First-principles data

According to r2SCAN meta-GGA, tetragonal ordered Mg0.4Zn0.6Se0.2S0.8 (I-4m2, No. 119) has a formation energy of -1.19 eV per atom. According to r2SCAN meta-GGA, hexagonal TaBeB (P-6m2, No. 187) has a formation energy of -0.73 eV per atom. According to r²SCAN+rVV10, rhombohedral K4BeSb2 (R-3m, No. 166) has a formation energy of -0.48 eV per atom. At the r2SCAN meta-GGA level, rhombohedral KInO2 (R-3m, No. 166) shows a formation energy of -1.82 eV per atom. At the r2SCAN meta-GGA level, cubic NaSbF6 (Fm-3m, No. 225) shows a formation energy of -2.72 eV per atom. As measured, NaSbF6 (Fm-3m) has a formation enthalpy of -2060 kJ/mol (298 K). According to r²SCAN+rVV10, rock-salt ThAs has a formation energy of -1.60 eV per atom.